{"compound": "Br1 Li1 O4", "system": "Se substituting for Br in a sheet, 1/4 substitution", "method": "DFT (PBE)", "total magnetic moment per cell [μB]": 1, "maximum local spin moment [μB]": 0.137}
{"compound": "Ge3 Si4 Sn1", "space_group": "P3m1", "system": "Pb substituting for Sn, 1/4 substitution", "method": "DFT (PBEsol)", "DOS within ~0.4 eV of EF [states/eV per atom]": 0.094}
{"compound": "Si4 Ta1 Ti1", "space_group": "Amm2", "system": "Ge substituting for Si (site 3 of 4), with 25% germanium", "method": "DFT (PBEsol)", "DOS within ~0.4 eV of EF [states/eV per atom]": 0.432}
{"compound": "zinc-blende SiGe", "space_group": "F4̄3m", "method": "PET-MAD-S 1.6 (machine-learned potential)", "average volume per atom [Å³/atom]": 21.4}